DFT results

* SiN(C(CH3)(NCH3))(CH3) adsorbed on the Ru(0001) surface: rev-vdW-DF2 closest N(ads)–Ru(surf) contact 2.15 Å, closest C(ads)–Ru(surf) contact 2.16 Å, closest Si(ads)–Ru(surf) contact 2.32 Å, largest C-N bond length inside the adsorbate 1.48 Å, C–C bond length in the adsorbate 1.51 Å, N-Si bond length of the adsorbed species 1.85 Å